{"compound": "monoclinic HfO2", "space_group": "P21/c", "system": "Ba on Hf's site next to Ta on Hf's site, charge -2, spin 1/2, about C1 symmetry, nucleus: O with 3 Hf at 2.02 to 2.40 Å, 1 O at 2.32 Å and 1 Ta at 2.35 Å, 2.35 Å from the atom with the most spin", "method": "r²SCAN on HSE06 geometries", "quadrupole coupling eQVzz/h of ¹⁷O [MHz]": 1.75, "net spin on the atom (in its Voronoi cell) [electrons]": 0.033}
{"compound": "baddeleyite (zirconia)", "system": "Nb_Zr-Si_Zr complex, charge 0, spin 1/2, about C1 symmetry, nucleus: O with 1 Si at 1.68 Å, 2 Zr at 2.36 to 2.82 Å and 1 Nb at 2.51 Å, 2.51 Å from the atom with the most spin", "method": "r²SCAN on HSE06 geometries", "quadrupole coupling eQVzz/h of ¹⁷O [MHz]": -5.05, "net spin on the atom (in its Voronoi cell) [electrons]": 0.014}
{"compound": "MgO", "space_group": "Fm-3m", "system": "Na on Mg's site next to a vacancy of Mg, charge +1, spin 2, about C2v symmetry, nucleus: O with 6 Mg at 2.07 to 2.14 Å, 5.01 Å from the atom with the most spin, mean of 4 alike", "method": "r²SCAN on HSE06 geometries", "quadrupole coupling eQVzz/h of ¹⁷O [MHz]": -0.72, "net spin on the atom (in its Voronoi cell) [electrons]": 0.039}
{"compound": "ZrSiO4", "space_group": "I41/amd", "system": "N on O's site, charge +2, spin 1/2, about C1 symmetry, nucleus: O with 1 N at 1.40 Å, 1 Si at 1.78 Å and 2 Zr at 2.45 to 2.53 Å, 1.4 Å from the atom with the most spin", "method": "r²SCAN on HSE06 geometries", "remark": "a lower, rearranged state exists", "quadrupole coupling eQVzz/h of ¹⁷O [MHz]": -12.8, "net spin on the atom (in its Voronoi cell) [electrons]": 0.075}
{"compound": "HfSiO4", "space_group": "I41/amd", "system": "P on Si's site next to a vacancy of Si, charge 0, spin 1/2, about C1 symmetry, nucleus: O with 2 Hf at 1.94 to 1.97 Å, 2.5 Å from the atom with the most spin", "method": "HSE06", "remark": "the sign means little, as η is near 1", "quadrupole coupling eQVzz/h of ¹⁷O [MHz]": -0.78, "field-gradient asymmetry η": 0.99}
{"compound": "alpha-Al2O3", "space_group": "R-3c", "system": "Ge on Al's site next to Si on Al's site, charge +1, spin 1/2, about C1 symmetry, nucleus: O with 3 Al at 1.85 to 1.97 Å and 1 Ge at 1.94 Å, 1.94 Å from the atom with the most spin", "method": "HSE06", "remark": "this charge is never the stable one; the sign means little, as η is near 1", "quadrupole coupling eQVzz/h of ¹⁷O [MHz]": 2.54, "field-gradient asymmetry η": 0.92}
{"compound": "rutile (titanium dioxide)", "system": "Ru_Ti, charge 0, spin 1, about D2h symmetry, nucleus: O with 3 Ti at 1.94 to 1.98 Å, 4.58 Å from the atom with the most spin, mean of 8 alike", "method": "r²SCAN on HSE06 geometries", "quadrupole coupling eQVzz/h of ¹⁷O [MHz]": 1.35, "net spin on the atom (in its Voronoi cell) [electrons]": 0.003}
{"compound": "rutile SnO2", "space_group": "P42/mnm", "system": "Pd on Sn's site, charge -1, spin 1/2, about C2h symmetry, nucleus: O with 2 Sn at 1.99 to 2.00 Å and 1 Pd at 2.19 Å, 2.19 Å from the atom with the most spin, mean of 2 alike", "method": "r²SCAN on HSE06 geometries", "quadrupole coupling eQVzz/h of ¹⁷O [MHz]": 6.44, "net spin on the atom (in its Voronoi cell) [electrons]": 0.128}
{"compound": "α-quartz silica", "space_group": "P3221, no. 154", "system": "Ge_Si-S_O complex, charge -1, spin 1/2, about C1 symmetry, nucleus: O with 1 Si at 1.59 Å and 1 Ge at 1.84 Å, 1.84 Å from the atom with the most spin", "method": "r²SCAN on HSE06 geometries", "remark": "a lower, rearranged state exists", "quadrupole coupling eQVzz/h of ¹⁷O [MHz]": -4.30, "net spin on the atom (in its Voronoi cell) [electrons]": 0.154}
{"compound": "rutile germanium dioxide", "system": "Tc_Ge, charge -1, spin 1, about D2h symmetry, nucleus: O with 2 Ge at 1.83 to 1.85 Å and 1 Tc at 2.01 Å, 2.01 Å from the atom with the most spin, mean of 4 alike", "method": "r²SCAN on HSE06 geometries", "quadrupole coupling eQVzz/h of ¹⁷O [MHz]": 6.33, "net spin on the atom (in its Voronoi cell) [electrons]": 0.057}
{"compound": "monoclinic gallium oxide", "system": "Fe_Ga-Mg_Ga complex, charge 0, spin 2, on the Ga site with 6 O at a mean 2.00 Å and the Ga site with 6 O at a mean 2.00 Å, about C1 symmetry, nucleus: O with 3 Ga at 1.86 to 2.07 Å and 1 Fe at 2.10 Å, 2.1 Å from the atom with the most spin", "method": "r²SCAN on HSE06 geometries", "quadrupole coupling eQVzz/h of ¹⁷O [MHz]": -2.44, "net spin on the atom (in its Voronoi cell) [electrons]": 0.104}
{"compound": "ordered Hf0.5Zr0.5O2", "space_group": "Pc, no. 7", "system": "Sc_Hf-V_O complex, polar orthorhombic phase, Hf and Zr in alternate (001) planes, charge +2, spin 1/2, on the O site with 2 Hf and 1 Zr at a mean 2.11 Å, about C1 symmetry, nucleus: O with 2 Zr at 2.02 to 2.30 Å and 1 Hf at 2.11 Å, 2.54 Å from the atom with the most spin", "method": "r²SCAN on HSE06 geometries", "remark": "the sign means little, as η is near 1", "quadrupole coupling eQVzz/h of ¹⁷O [MHz]": 2.06}
{"compound": "wurtzite zinc oxide", "system": "Cu_Zn-Mg_Zn complex, charge +1, spin 1, about C1 symmetry, nucleus: O with 1 Cu at 1.89 Å and 3 Zn at 1.99 to 2.04 Å, 1.89 Å from the atom with the most spin", "method": "r²SCAN on HSE06 geometries", "quadrupole coupling eQVzz/h of ¹⁷O [MHz]": -1.62, "net spin on the atom (in its Voronoi cell) [electrons]": 0.151}
{"compound": "hexagonal lanthanum oxide", "space_group": "P-3m1, no. 164", "system": "Ge_La, charge -2, spin 1/2, about C1 symmetry, nucleus: O with 5 La at 2.39 to 2.81 Å, 3.43 Å from the atom with the most spin", "method": "r²SCAN on HSE06 geometries", "remark": "this charge is never the stable one", "quadrupole coupling eQVzz/h of ¹⁷O [MHz]": 1.43, "net spin on the atom (in its Voronoi cell) [electrons]": 0.025}